{"formula": "Ag₂GaBO₄", "sg": "#1", "xc": "r²SCAN", "density ρ [g/cm³]": 6.08, "ΔE vs. competing phases [meV per atom]": 80, "cohesive energy [eV/atom]": 4.74}
{"formula": "Co2N", "sg": "P-4m2", "xc": "r²SCAN", "density ρ [g/cm³]": 7.31, "ΔE vs. competing phases [meV per atom]": 243, "cohesive energy [eV/atom]": 4.51, "N(EF) [per eV per atom]": 0.28, "experiment": "Co2N (Pnnm): density 7.66 g/cm³ (X-ray density)"}
{"formula": "SrFe₂SiO₅", "sg": "#9", "xc": "r²SCAN+U", "density ρ [g/cm³]": 4.23, "ΔE vs. competing phases [meV per atom]": 73}
{"formula": "Zn₂TiMoN₄", "sg": "#194", "xc": "r²SCAN", "density ρ [g/cm³]": 6.45, "ΔE vs. competing phases [meV per atom]": 202, "cohesive energy [eV/atom]": 4.63, "N(EF) [per eV per atom]": 0.08}